DFT results

We ran r2SCAN+rVV10 on an O atom (in ClMoO2; bonded to Mo, and to 3 Co of the surface) of reacted MoO2Cl2 (split into ClMoO2 (on Co) and Cl (on Co)) on clean Co(0001) surface (surface concentration Γ = 1.19 nm⁻²) (remark: other products may be lower) and found that its bond length O-Mo is 1.88 Å, its shortest bond length O-Co (to the surface) is 2.03 Å, its longest bond length O-Co (to the surface) is 2.18 Å and its height above the adsorbate-free surface's top heavy atom is 1.5 Å. When an O atom (bonded to Mo) of intact adsorbed MoOCl4 on dehydrated amorphous SiO2 with strained, exposed Si sites and 1.4 free OH/nm² (surface concentration Γ = 0.69 nm⁻²) is calculated with r2SCAN+rVV10 (remark: one small patch, and a learned potential made the glass; the surface is metastable, as it has a lower form; at best metastable, as a reacted form is lower), the bond length O-Mo is 1.66 Å and the height above the adsorbate-free surface's top heavy atom is 3.2 Å. We ran r2SCAN+rVV10 on an O atom (in ClMoO2; bonded to Mo; accepting an H bond from O) of the adsorbed product of the step O-H* + MoO2Cl2 → O-MoO2Cl* + HCl on hydroxylated anatase TiO2(001), with 4.7 terminal OH per nm² (coverage 0.78 per nm²) (remark: the real surface's full reconstruction is left out; the product may have lower forms) and found that its bond length O-Mo is 1.68 Å, its hydrogen-bond length from H to its acceptor (accepted from O) is 1.98 Å and its height above the adsorbate-free surface's top heavy atom is 1.4 Å. We ran r2SCAN+rVV10 on an O atom (in Cl2MoO2; bonded to Mo, and to Si of the surface) of reacted MoO2Cl2 (turned into Cl3MoO2 (with Cl from the slab, on Si)) on Si(100)-(2×1), with one Cl on each dimer atom (coverage 0.85 per nm²) (remark: other products may be lower) and found that its bond length O-Mo is 1.87 Å, its bond length O-Si (to the surface) is 1.65 Å and its height above the adsorbate-free surface's top heavy atom is -0.3 Å. When an O atom (in ClMoO2; bonded to Mo; accepting an H bond from O; one of 2 alike) of the adsorbed product of the step O-H* + MoO2Cl2 → O-MoO2Cl* + HCl on (0001) face of GaN with three quarters of its outermost gallium atoms bound to OH and the remainder to H2O (surface concentration Γ = 0.95 nm⁻²) is calculated with r2SCAN+rVV10 (remark: the slab has an unscreened polarization field; the surface is metastable, as it has a lower form; the product may have lower forms), the bond length O-Mo is 1.72 Å, the hydrogen-bond length from H to its acceptor (accepted from O) is 1.70 Å and the height above the adsorbate-free surface's top heavy atom is 2.0 Å. We ran r2SCAN+rVV10 on an O atom (in Cl3MoO; bonded to Mo, and to Si of the surface) of reacted MoOCl4 (split into Cl3MoO (on Ni and Si) and Cl (on Si)) on clean NiSi(010) (Pnma setting, b the shortest axis) (surface concentration Γ = 0.89 nm⁻²) (remark: the thin slab distorts; the surface is metastable, as it has a lower form; other products may be lower) and found that its bond length O-Mo is 1.88 Å, its bond length O-Si (to the surface) is 1.67 Å and its height above the adsorbate-free surface's top heavy atom is 1.5 Å. When an O atom (bonded to Mo) of intact adsorbed MoO2Cl2 on Ir(111) surface with a 1/4 ML (2×2) oxygen overlayer in fcc hollow sites (surface concentration Γ = 0.98 nm⁻²) is calculated with r2SCAN+rVV10 (remark: a bond of the surface opens), the bond length O-Mo is 1.68 Å and the height above the adsorbate-free surface's top heavy atom is 3.2 Å. When an O atom (bonded to Mo, and to Zn of the surface) of intact adsorbed MoO2Cl2 on amorphous InGaZnO4 surface with OH at an areal density of 6.9 nm⁻² (surface concentration Γ = 0.86 nm⁻²) is calculated with r2SCAN+rVV10 (remark: one small patch, and a learned potential made the glass; the surface is metastable, as it has a lower form; partly dissociated, with a bond stretched by over 18%; at best metastable, as a reacted form is lower; a bond of the surface opens), the bond length O-Mo is 1.71 Å, the bond length O-Zn (to the surface) is 2.19 Å and the height above the adsorbate-free surface's top heavy atom is 0.0 Å.